{"formula": "orthorhombic Fe5Ni6Si", "sg": "Pmmm, #47", "xc": "r2SCAN", "shear modulus [GPa]": 86, "Young's modulus [GPa]": 225}
{"formula": "rhombohedral cadmium indium telluride", "sg": "R-3m, #166", "case": "(0001) facet", "xc": "r2SCAN+rVV10", "surface energy [J/m2]": 0.18}